DFT results

With r2SCAN+rVV10, we obtain for the (001) surface of Pb2PdCl6 (space group P21/c, #14) (12.1 Å slab) a calculated smallest valence-to-conduction band gap at the same k-point of 1.793 eV.

With OFR2, we obtain for a neutral H interstitial in CaTaPd6 (space group P4/mmm) (32-atom cell) (remark: doubtful) a DOS within ~0.4 eV of E_F of 0.227 states/eV per atom.

Calculations on Ge on the As site in Ag3AsSe4 (space group P-43m, #215) (1-in-4 replacement) with DFT-HSE06 yield a DOS within ~0.4 eV of E_F of 0.370 states/eV per atom.

Calculations on C on the N site (site 3 of 3) in WMo4N5 (space group P-6m2, #187) (1-in-20 replacement) with DFT-HSE06 yield a substitution energy of -0.54 eV.